{"compound": "RuH2(PF3)4 adsorbate on the Al/Ru-terminated RuAl(110) facet", "method": "rev-vdW-DF2", "remark": "this method missed its lab check on binding energies; a pose with a barely broken bond is lower; some starts fell apart, so it may be short-lived", "free energy of adsorption with harmonic vibrational contributions at 200 °C and 10 Pa [eV]": 0.20, "free energy of adsorption with harmonic vibrational contributions at 300 °C and 10 Pa [eV]": 0.49, "free energy of adsorption with harmonic vibrational contributions at 400 °C and 10 Pa [eV]": 0.78}
{"compound": "melt-quenched amorphous InGaZnO4 (quench rate 3 K/ps)", "system": "Zn atom (neighbours O at 1.90, 1.94, 1.98 and 2.06 Å; nearest metal Ga at 2.74 Å; 2.34 Å from the defect) at interstitial H (charge +1; as a hydroxyl; nearest metals Zn at 2.3 Å, Zn at 2.4 Å, Zn at 2.5 Å, Ga at 2.6 Å and In at 2.9 Å)", "method": "r2SCAN meta-GGA", "remark": "such values missed their lab check; a learned potential made the glass; includes a lasting rearrangement of the glass", "C_Q(⁶⁷Zn) [MHz]": 22.6, "EFG tensor asymmetry": 0.68}
{"compound": "non-crystalline In–Ga–Zn oxide with [In]:[Ga]:[Zn] = 1:3:6", "system": "O atom (bonded to 1 Ga and 3 Zn at 1.89 to 2.46 Å), defect-free quenched configuration #6", "method": "r2SCAN with semicore states", "remark": "such values missed their lab check; a learned potential made the glass", "NQCC C_Q for ¹⁷O [MHz]": -4.34}
{"compound": "CH3CH(ads) → CH3(ads) + CH(ads) on Al-terminated ZrAl3-type ZrAl3(110)", "method": "rev-vdW-DF2", "remark": "this method missed its lab check", "energy barrier for the surface reaction from the adsorbed initial state [eV]": 1.82}
{"compound": "bare C54-TiSi2(001)", "system": "recoil ejection of Si from the surface, kick 25° from the outward normal at a random open azimuth to the Si atom, which has 4 Si-Ti and 3 Si-Si bonds to the surface and is outermost, 1.57 nm² cell at 0 K", "method": "PBEsol on r2SCAN geometries", "remark": "not checked against measurements", "single-point removal energy of neutral Si with no geometry optimization [eV]": 6.12}
{"compound": "AuAl2", "space_group": "Fm-3m", "system": "substrate-free layer, 0.5 nm thick, parallel to the (100) plane, thickness 3 atomic layers, two Al-terminated surfaces, T = 300 K, I ∥ [001]", "method": "PBEsol + non-self-consistent spin-orbit coupling on rescaled r2SCAN geometries", "remark": "not checked against measurements", "width-normalised Sharvin conductance GSh/W [G₀/nm]": 6.14, "G_ballistic/A [×10¹⁵ S/m²]": 0.952, "ballistic conductance per unit area relative to bulk": 1.44, "conductivity relative to bulk at the same constant relaxation time": 1.18}
{"compound": "non-crystalline In–Ga–Zn oxide with [In]:[Ga]:[Zn] = 3:1:1", "system": "hydroxyl's H at interstitial H (charge +1)", "method": "HSE06 on r2SCAN geometries", "remark": "such values missed their lab check, which had only other elements; a learned potential made the glass; some sites aren't minima in HSE06; some sites include a lasting rearrangement of the glass", "avg. absolute ²H QCC (C_Q, 32 sites) [MHz]": 0.244, "²H nuclear quadrupole coupling constant C_Q (absolute value, minimum over 32 sites) [MHz]": 0.141, "²H nuclear quadrupole coupling constant C_Q (absolute value, maximum over 32 sites) [MHz]": 0.305, "spread (1 s.d.) in the absolute value of the nuclear quadrupole coupling constant C_Q of ²H among 32 sites [MHz]": 0.041, "unsigned quadrupolar coupling C_Q of the ²H nucleus, average of the 5 sites where its oxygen atom has bonds to 2 In and 1 Zn [MHz]": 0.264, "²H quadrupole coupling constant magnitude C_Q averaged over the 13 sites where the parent O is coordinated by 3 In [MHz]": 0.240}
{"compound": "CH3N(CH2)CH3* → CH3N(CH)CH3* + H* on θ-CuAl2(101) (Al/Cu-terminated)", "method": "r2SCAN+rVV10//rev-vdW-DF2", "remark": "the same calculation in rev-vdW-DF2 missed its lab check", "energy barrier for the surface reaction from the adsorbed initial state [eV]": 1.16}
{"compound": "amorphous LaAlO3", "system": "reaction Al-O + HCl → Al-Cl + H-O of one molecule with one Al-O bond, at one 1.76 Å bond picked as typical, with the attacked Al bonded to 4 O, and the leaving O to 2 Al and 1 La at angles of 120° and 134° to the bond, before the molecule comes", "method": "r2SCAN+rVV10", "remark": "a learned potential made the glass", "net atomic charge on the attacked Al (Bader) [e]": 2.46, "Bader charge q(O) of the leaving atom [e]": -1.63}
{"compound": "oxygen vacancy in amorphous In–Ga–Zn–O (In:Ga:Zn = 10:1:1)", "system": "EF at the CBM, referenced to ½O2", "method": "HSE06 hybrid DFT", "remark": "a learned potential made the glass; not checked against measurements", "sample-to-sample standard deviation of the lowest-energy-site formation energy, charge state +2 [eV]": 0.15}
{"compound": "amorphous SiO2 surface at a coverage of 4.1 OH per nm²", "system": "Ta atom (in C6H18N3Ta; bonded to 3 N, and to 2 O of the surface) of the adsorbed product of the step O-H* + O-Ta(NMe2)4* → (O)2Ta(NMe2)3* + HNMe2 (earlier: Ta(NMe2)5 binds at O-H and loses NMe2 as HNMe2), θ = 0.69 nm⁻²", "method": "HSE06 ΔSCF on r2SCAN+rVV10 geometries", "remark": "its lab check passed, but had no case like this; one small patch, and a learned potential made the glass; the surface is metastable, as it has a lower form; its calibration, in a metal, may not carry over; the product may have lower forms; less sure for a transition metal in a compound", "Ta 4f7/2 core-level binding energy (CLBE, from the surface's pre-adsorption vacuum level, aligned to one measured peak) [eV]": 30.53}
{"compound": "(111)-oriented bixbyite In2O3 with a bare surface", "system": "surface O atom (bonded to In, and to C of the adsorbate; 1.0 Å above the adsorbate-free surface's top heavy atom) beside intact adsorbed HCOOH, θ = 0.56 nm⁻²", "method": "HSE06 ΔSCF on r2SCAN+rVV10 geometries", "remark": "at best metastable, as a reacted form is lower; a bond of the surface opens", "O 1s core-level binding energy (CLBE, from the surface's pre-adsorption vacuum level, aligned to one measured peak) [eV]": 535.40, "O 1s binding energy shift relative to the substrate peak [eV]": 0.50}
{"compound": "Ga-Zn-O in the amorphous phase (Ga:Zn at. ratio 5:1)", "system": "Ga atom (neighbours O at 1.85, 1.88, 1.90 and 1.94 Å; nearest metal Ga at 2.87 Å; 3.09 Å from the defect) at interstitial H (charge +1; as a hydroxyl; nearest metals Ga at 2.4 Å, Zn at 2.5 Å, Ga at 3.0 Å, Ga at 3.1 Å and Ga at 3.2 Å)", "method": "r2SCAN meta-GGA", "remark": "such values missed their lab check; a learned potential made the glass", "nuclear quadrupole coupling constant C_Q of ⁷¹Ga [MHz]": 32.8, "EFG tensor asymmetry": 0.13}
{"compound": "CuCl2 surface with (001) orientation", "system": "reaction Cu* + 2 Cl* + 2 PF3(g) → Cu vacancy + CuCl2(PF3)2(g) at a top Cu atom (originally bonded to 4 Cl), in-plane supercell area: 1.67 nm2", "method": "r2SCAN+rVV10", "remark": "not checked against measurements; a lower magnetic state may exist", "overall reaction energy, normalized per atom removed [eV]": 2.15}
{"compound": "pristine Cu(100)", "system": "C atom (bonded to 3 H and C) of intact adsorbed EtSH, θ = 0.99 nm⁻²", "method": "r2SCAN ΔSCF on r2SCAN+rVV10 geometries", "remark": "its lab check passed, but had no case like this; the hole is probably overscreened in this small cell", "C 1s BE (vs. EF, one-point calibration to experiment) [eV]": 285.60}
{"compound": "layered hexagonal (held flat) Al0.75Sc0.25N with Zn on 2.08% of the cation sites and Hf on 2.08% of the cation sites", "system": "stress-free, one quasi-random Al34Sc12HfZnN48 cell", "method": "DFT (PBEsol)", "remark": "not checked against measurements", "energy difference from the wurtzite phase, E − E_wurtzite [meV per formula unit]": 73.3}
{"compound": "N on Si's site with added H near the interface of pseudomorphic Si0.75Ge0.25 on Si(001)", "system": "0.3 Å into the Si from interface 1", "method": "HISS", "remark": "one site in one model; not checked against measurements", "binding energy of H relative to a free H atom (positive if bound), charge state 0 before and after binding [eV]": 3.02, "Eb vs. free H atom (EF = EV of Si0.75Ge0.25, positive when bound) [eV]": 2.87, "H removal energy referenced to the free atom at EF = (Ec + Ev)/2 of Si0.75Ge0.25 (positive if bound) [eV]": 3.02, "binding energy with respect to free atomic hydrogen for a Fermi level at the Si0.75Ge0.25 conduction-band edge (positive means favourable) [eV]": 2.76}
{"compound": "(CH3)3CNH2(ads) → CH3C(CH2)(CH3)NH2(ads) + H(ads) on Mo(110) at a C6H6 precoverage of 1.7 nm⁻²", "system": "periodic surface cell of 1.75 square nanometres", "method": "rev-vdW-DF2", "remark": "this method missed its lab check on clean surfaces' barriers", "energy barrier for the surface reaction from the adsorbed initial state [eV]": 0.59}
{"compound": "the reaction HCl* → Cl* + H* on Si-terminated Mo3Si(110) precovered with 11.8 O per nm²", "system": "1.35 nm² cell", "method": "optB88-vdW//rev-vdW-DF2", "remark": "the same calculation in rev-vdW-DF2 missed its lab check on clean surfaces' barriers; the surface itself rearranges; an adsorbed state may be short-lived; the layer has a lower arrangement that the search missed", "energy barrier for the surface reaction from the adsorbed initial state [eV]": 0.79}
{"compound": "MgO", "space_group": "Fm-3m", "system": "nitrogen–nitrogen defect pair (N_O–N_O), charge +2, spin 1, about D2h symmetry, nucleus: Mg with 5 O at 2.03 to 2.11 Å and 1 N at 2.34 Å, 2.34 Å from the atom with the most spin, mean of 4 alike", "method": "r2SCAN on HSE06 geometries", "remark": "the isotropic part lacks core polarization", "²⁵Mg isotropic hyperfine coupling constant [MHz]": -2.60, "axial component b of the ²⁵Mg hyperfine tensor (A∥ = A_iso + 2b) [MHz]": -0.56}
{"compound": "galena (PbS)", "space_group": "Fm-3m", "system": "interstitial Pd", "method": "DD-RSH-CAM", "remark": "a lower state may be missing; a further charge may be stable; this method missed its lab check", "only stable charge state [e]": 0.00}
{"compound": "reaction ZrCl4* + SiCl3* → ZrCl3* + SiCl4* on Si-terminated ZrSi2(021) (axes c < a < b)", "method": "RPBE//rev-vdW-DF2", "remark": "close to its periodic image, so may depend on the cell's size; a lower path, on which other bonds change too, may exist; further bonds break past the saddle", "ETS − EIS, with the reactants adsorbed separately as the initial state [eV]": 1.72}
{"compound": "ZB InP", "system": "carbon–carbon defect pair (C_P–C_P), charge +1, spin 1/2, about Cs symmetry, nucleus: P with 4 In at 2.54 to 2.60 Å, 2.56 Å from the atom with the most spin, mean of 2 alike", "method": "HSE06 hybrid DFT", "remark": "this charge is never the stable one", "Voronoi spin population of the atom [electrons]": 0.047, "l = 0 projected spin population in the atom's PAW sphere [electrons]": 0.004, "PAW-sphere p spin population of the atom [electrons]": 0.023, "integrated d spin density inside the atomic PAW sphere [electrons]": 0.001}
{"compound": "free-standing (100) slab of antipolar orthorhombic (Pbca) ZrO2 with 6 cation layers", "system": "(a, b, c) = (10.1, 5.3, 5.1) Å for indexing, 2:1 F-for-O exchange on both faces, 2 O replaced per face per 27 Å² cell", "method": "r2SCAN+rVV10", "remark": "not checked against measurements; the bare film is only metastable", "ΔE_rxn per O exchanged for 2 F (clean-slab reference, HF consumed, H2O formed, negative if favored) [eV]": -2.633, "ionisation energy minus that of the adsorbate-free film (taken from the bulk valence band edge, mean of both sides) [eV]": 0.32}